Computed values

compound, case, functional, remark, "relaxation energy (charge 0, from the geometry of charge -1) [eV]", "Huang Rhys factor (charge 0, from the geometry of charge -1)", "effective phonon energy (charge 0, along the 0/-1 configuration coordinate) [meV]", "relaxation energy (charge -1, from the geometry of charge 0) [eV]", "Huang Rhys factor (charge -1, from the geometry of charge 0)", "effective phonon energy (charge -1, along the 0/-1 configuration coordinate) [meV]"
θ-Al2O3, "silicon replacing aluminum, Al site in a shell of 4 O, mean radius 1.77 Å, charge states 0 and -1 with net moments of 1 μB and 0 μB respectively", DD-r2SCAN, one charge is never the lowest (negative U); a lower electronic state was found; such values missed their lab check, 2.07, 28, 69, 1.78, 23, 71